crystal; space group; case; method; remark; result
NbVN₂; Pmc2₁; -; MS1; doubtful: it includes the strain energy of another functional's geometry; ΔHf -1.12 eV/atom
MgAgZn2; P4/mmm; on the lattice of MgPdZn2; HSE06; -; "electronic DOS in a window of about ±0.2 eV centered on the Fermi energy 0.254 states/eV per atom; mean magnitude of the group velocity on the Fermi surface 12.65 10⁵ m/s"
Au₂HPS₄; P1; -; r2SCAN; -; total (electronic + ionic) dielectric constant 5.5
AgAlSnTe₄; I-4; -; r2SCAN; -; calculated energy gap 0.91 eV